First-principles data

Na4Ge2Se5(100) surface (P-1, #2), outermost layer half a plane of Na, subsurface Se and Na, from the bulk band edges; r2SCAN+rVV10; VBM depth below vacuum: 5.05 eV
CuCd2(PO4)2 (P-1), (001) surface, ending in O over O and Cd, from the bulk band edges; HSE06; VBM depth below vacuum: 7.66 eV
calcite-type VBO3(10-11) surface, outermost layer half a plane of BO, subsurface O, from the bulk band edges; r2SCAN+U; VBM depth below vacuum: 6.10 eV
orthorhombic ZnSiN2 (Pna21), (110) surface, ending in ZnN over Zn, from the bulk band edges; r2SCAN; VBM depth below vacuum: 6.77 eV
chalcopyrite BeSiN2(101) surface (I-42d, #122), outermost layer half a plane of N, subsurface Be, N and Si, from the bulk band edges; r2SCAN; VBM depth below vacuum: 8.14 eV
BaCu(SeO3)2(100) surface (C2/c, #15), outermost layer O, subsurface Se, from the bulk band edges; r2SCAN; VBM depth below vacuum: 5.86 eV
spinel MgRh2O4(110) surface, outermost layer half a plane of O, subsurface half a plane of Rh, half a plane of O and MgRhO2, from the bulk band edges; HSE06; VBM depth below vacuum: 6.47 eV
CrTiWO6(110) surface (P4_2nm, #102), outermost layer O (out of 3 O), subsurface 2 O (out of 3 O) and Cr2Ti2W2O6, from the bulk band edges; HSE06; VBM depth below vacuum: 6.18 eV
ordered Rb0.5Li0.5Br(001) surface (Cmcm, #63), outermost layer half a plane of RbLiBr, subsurface Br, from the bulk band edges; r2SCAN+rVV10; VBM depth below vacuum: 5.88 eV
monoclinic MnSO3·3H2O(001) surface, outermost layer half a plane of H, subsurface half a plane of H and O, from the bulk band edges; HSE06; VBM depth below vacuum: 6.27 eV
orthorhombic Y2TiO5(001) surface, outermost layer O, subsurface Y, from the bulk band edges; HSE06; VBM depth below vacuum: 6.83 eV
Na2AuBi (Cmcm), (100) surface, ending in Na over AuBi, from the bulk band edges; r2SCAN+rVV10; VBM depth below vacuum: 2.44 eV